formula	theory	result
BN(0001) (P6₃/mmc)/La₂O₃(0001) (P-3m1) heterointerface, fit 2	r2SCAN+rVV10 with HSE06 band edges	VBO (BN − La₂O₃) -0.0290 eV; CBO (BN − La₂O₃) 0.214 eV
Sb₂Te₃(0001) (R-3m)/HfSe₃(001) (P2₁/m) heterointerface	r2SCAN+rVV10 with HSE06 band edges	VBO (Sb₂Te₃ − HfSe₃) 0.609 eV; CBO (Sb₂Te₃ − HfSe₃) -0.00646 eV
SiS₂(100) (Ibam)/ZnF₂(101) (P4₂/mnm) heterointerface	r2SCAN+rVV10 with HSE06 band edges	VBO (SiS₂ − ZnF₂) 2.02 eV; CBO (SiS₂ − ZnF₂) -0.260 eV
NbFeSb(100) (F-43m)/Cu₂ZnGeTe₄(001) (I-4) heterointerface	r2SCAN+rVV10 with HSE06 band edges	VBO (NbFeSb − Cu₂ZnGeTe₄) -0.432 eV; CBO (NbFeSb − Cu₂ZnGeTe₄) 0.434 eV